Simulation summary

[r2SCAN+rVV10] Rb-Na-Bi compound RbNa2Bi (Pmmn): density = 3.80 g/cm³, energy above competing phases = 15 meV/atom, cohesive energy = 1.90 eV/atom
[r²SCAN] Zr2CN (R-3m): density = 6.87 g/cm³, energy above competing phases = 32 meV/atom, cohesive energy = 7.45 eV/atom, states at Fermi level = 0.25 per eV per atom